First-principles data

CH3NCH adsorbed on Al-terminated NiAl(100) by rev-vdW-DF2 → shortest C–Al bond length between adsorbate and surface 2.04 angstrom, shortest N–Al bond length between adsorbate and surface 2.00 angstrom, C–H bond distance in the adsorbate 1.10 angstrom, longest C-N bond length in the adsorbate 1.53 angstrom
CH2NCH2 on the (001) face of Al/Cu-terminated η2-CuAl in the b < c < a setting by rev-vdW-DF2 → shortest C–Al bond length between adsorbate and surface 2.16 angstrom, shortest N–Al bond length between adsorbate and surface 1.94 angstrom, C–H bond distance in the adsorbate 1.10 angstrom, C–N bond distance in the adsorbate 1.41 angstrom
CH3C(C)CH3 adsorbed on Al-terminated D023-ZrAl3(110) by rev-vdW-DF2 → shortest C–Al bond length between adsorbate and surface 1.97 angstrom, shortest C–Zr bond length between adsorbate and surface 2.56 angstrom, max. C-C bond length (adsorbate) 1.51 angstrom
GaEt3 adsorbed on bare AlN(10-10), coverage 1.08 per nm², intact by r2SCAN+rVV10 (remark: at best metastable, as a reacted form is lower in r2SCAN+rVV10) → shortest bond from adsorbate C to surface Al 2.14 angstrom, shortest bond from adsorbate Ga to surface N 1.97 angstrom, largest adsorption-induced change in Ga-C bond length 0.340 angstrom, largest adsorption-induced change in C-H bond length 0.026 angstrom, largest C-C bond length change upon adsorption 0.016 angstrom